Simulation summary

crystal & space group & case & theory & remark & result \\
\hline
organosilicate glass (SiCOH) with CH3/Si = 2/3 (Si$_{27}$C$_{18}$O$_{45}$H$_{54}$ model) & - & reaction Si-CH3 + H2S → Si-SH + CH4 of one molecule with one Si-CH3 bond, in the activated complex, from one site chosen for its low-lying saddle point, scissile bond 1.84 Å, target Si with a first shell of 3 O and 1 C, leaving C with 3 H and 1 Si at 109°, 112° and 112° to the scissile bond & r2SCAN+rVV10 & the glass is a bond-switching model & partial-Hessian imaginary frequency (remaining host atoms fixed) 528 cm-1; distance between the attacked Si and the leaving C 2.19 Å; distance between the attacked Si and the S of the molecule 2.70 Å; d(S_molecule–H_transferred) 1.87 Å; d(C_leaving–H_transferred) 1.26 Å \\
aqueous conversion of [Mn(C2H7NO)(H2O)4]²⁺ (octahedral, sextet, ligand bound by 1 alcohol OH and 1 amine N, protonated at coordinated alcohol O) to [Mn(C2H7NO)(H2O)5]²⁺ (octahedral, sextet, ligand bound by 1 amine N, protonated at alcohol O) & - & balanced by liquid water; ligand, in any protonation state: ethanolamine & LC-ωPBE-D3(BJ)/SMD//B3LYP-D4 with no outer waters & not checked against measurements & ΔG° at 25 °C 20.6 kJ/mol \\
tetragonal TiAl$_3$ (110) surface & I4/mmm, no. 139 & outer planes as cut: Al2/AlTi/Al2/AlTi at depths of 0.0/1.4/2.7/4.1 Å, axes: 3.8 × 3.8 × 8.6 Å & rev-vdW-DF2 & not checked against measurements & surface energy σ (at mid-range chemical potentials) 1.4 J/m2; surface energy σ (Al-poor limit) 1.5 J/m2; surface energy σ (Al-rich limit) 1.3 J/m2 \\
wurtzite AlN co-doped with Mg (8.33% of cation sites) and Ti (8.33% of cation sites) & - & (0001) film, -2% biaxial strain, one Al$_{40}$Mg$_4$Ti$_4$N$_{48}$ SQS & r2SCAN+rVV10 & not checked against measurements & unit-cell edge length a 3.084 Å; c-axis length 5.049 Å \\
gaseous SiH2(SMe) & - & name: dihydrido(methanethiolato)silicon & binary-encounter-Bethe (BEB) theory on Hartree-Fock orbitals with an ωB97M-V threshold & not checked against measurements & electron-impact TICS at 50 eV 10.7 Å²; electron-impact TICS at 70 eV 10.8 Å²; electron-impact TICS at 100 eV 10.1 Å²; electron-impact TICS at 200 eV 7.55 Å²; electron-impact TICS at 500 eV 4.23 Å²; electron-impact TICS at 1000 eV 2.51 Å² \\
hexagonal Si & P6$_3$/mmc, no. 194 & 1/3[1$\bar{1}$00](0001) slip, glide-set plane & r2SCAN & - & slip vector magnitude 2.212 Å \\
an isolated pair of neutral Ni and Cu atoms & - & lowest electronic state found, positive if the Cu end is positive & scalar-relativistic r2SCAN & - & electric dipole moment μ(r = 0.25 Å) -0.14 D; electric dipole moment μ(r = 0.3 Å) -0.29 D; electric dipole moment μ(r = 0.35 Å) -0.58 D; electric dipole moment μ(r = 0.4 Å) -0.25 D; electric dipole moment μ(r = 0.45 Å) -0.32 D; electric dipole moment μ(r = 0.5 Å) -0.34 D \\
O_3≡Si• defect near the SiO$_2$/Si(110) interface (model 2) & - & 3.5 Å into the amorphous SiO$_2$ from interface 1, E$_F$ at the VBM of Si, vs. H$_2$ molecules & r2SCAN & one site in one model; not converged with the cell's size; not checked against measurements & E$_f$ from the H-passivated site, q = +1 1.39 eV \\
Nb single atom on suspended monolayer h-BN with a single V_N defect & - & landing site for approach from below & r2SCAN+rVV10 & this method missed its lab check & vertical displacement from the sheet midplane, upward positive -1.85 Å \\
freestanding ZrO$_2$ membrane with (110) faces and 8 cation layers, derived from the polar oIII polymorph (Pca2_1) & - & biaxially strained by +1.5%, bare surfaces, polar axis [001] & one-shot HSE06 on r2SCAN+rVV10 orbitals and geometries & this method missed its lab check; the k-mesh can miss a band edge & ionisation energy I from bulk E$_v$ (mean of top and bottom faces) 6.86 eV \\
TiCl$_4$ on GaAs(100)(2×2) terminated by As dimers carrying one H per dimer & - & associative (non-dissociative) adsorption at 0.78 nm⁻² & RPBE-D3//r2SCAN+rVV10 & not checked against measurements & adsorbate binding energy E$_b$ (more negative = stronger binding) -0.69 eV \\
gas-phase reaction P(NEtMe)3 → PH(NEtMe)2 + MeN=CHMe & - & - & transition-state theory on PBE0-D3(BJ) & not checked against measurements & log10(k∞/s⁻¹) at 200 °C -14.8; log10(k∞/s⁻¹) at 300 °C -9.9; log10(k∞/s⁻¹) at 400 °C -6.4 \\
Si(001) 2×1 surface without co-adsorbates & - & reaction F* + H* → HF(g) (recombinative desorption) at the two atoms of one dimer (Ge-F and Ge-H), 2.36 nm² surface cell & transition-state theory on r2SCAN+rVV10 & this method missed its lab check on barriers & base-10 logarithm of the barrier-crossing rate constant in s⁻¹ at 400 °C 0.8; base-10 logarithm of the barrier-crossing rate constant in s⁻¹ at 600 °C 3.6; base-10 logarithm of the barrier-crossing rate constant in s⁻¹ at 800 °C 5.4; base-10 logarithm of the barrier-crossing rate constant in s⁻¹ at 1000 °C 6.7 \\
gas-phase dissociative electron attachment e⁻ + AlMe(SiH3) → Al(SiH3) + CH3⁻ & - & - & ωB97M-V//ωB97X-D3(BJ) & not checked against measurements & 0 K thermochemical limit for the reaction 1.92 eV \\
Si dangling bond back-bonded to three C atoms near the interface of SiO$_2$ on the polar faces of 4H-SiC (model 2) & - & 0.7 Å into the 4H-SiC from interface 1, the Si face, (0001), of 4H-SiC against SiO2, total charge 0, reaction: Si• + H2 → Si-H + H & r2SCAN & one path at one site in one model; the end is hardly a minimum; the same calculation in HSE06 missed its lab check & reverse barrier 0.01 eV; energy change of the reaction (products minus reactants) 0.56 eV \\
180° domain wall on the (31$\bar{4}$0) plane in wurtzite SiC & - & IDB*-type boundary kinked every 3½ cells, advancing by displacement of its kinks & LDA on r2SCAN+rVV10 geometries & not checked against measurements & domain-wall energy 546.4 mJ/m²; energy barrier for domain-wall motion by one step, per unit area 269.2 mJ/m² \\